Computed values

1. LiAl2In3S4Se4 (P-4): PET-OMAD-S (machine-learned potential) shear modulus (Hill average) 16.96 GPa, Young's modulus (Hill average) 42.85 GPa, highest zone-centre vibration of the computed cell 445.6 cm⁻¹, energy of mixing from LiIn5S4Se4 and LiAl5S4Se4 in the P-42m structure -9.566 meV/atom, Poisson's ratio (Hill average) 0.263, longitudinal speed of sound in a polycrystal 3.573 km/s
2. Hf3S3Se2Te, neutral vacant sulfur site in a sheet, simulation box of 36 atoms: DFT-r2SCAN height between the outermost atoms 3.465 Å, mean outward shift of the defect site's first shell of neighbours 0.420 Å, largest shift of a host atom 0.430 Å
3. Zr2PdAl (P4/mmm), (110) surface, 6.4 Å film: DFT-HSE06 density of states within about 0.2 eV of the Fermi level 0.571 states/eV per atom
4. intermetallic RuCu3Al8 (Pm-3m): BEEF-vdW density of states within about 0.4 eV of the Fermi level 0.415 states/eV per atom
5. intermetallic SrMg2Ag4, film, in (100) orientation,, approximately 11 Å thick, indexed in the ordered unit cell, with Zn on the outermost Ag sites: DFT (LDA) work function 3.23 eV
6. Cs2AgAuCl6 (cesium silver gold chloride) (I4/mmm), tellurium on the chlorine site (next to 1 Ag), substitution level 1/24: r2SCAN0 net spin moment of the cell 1 μB, largest spin moment on one atom 0.641 μB
7. Ti3Ga2N (titanium gallium nitride) (P4132), (001) face, 8.5 Å thick film: DFT-HSE06 calculated band gap 0.00 eV
8. orthorhombic SrSnO3 (Pnma), barium on the strontium site, substitution level 1/8: HISS (remark: doubtful: the cell isn't fully relaxed) calculated widest gap near the Fermi level 4.733 eV, calculated gap between filled and empty levels 4.733 eV [lab value: undoped SrSnO3 (Pnma): band gap = 3.93 eV]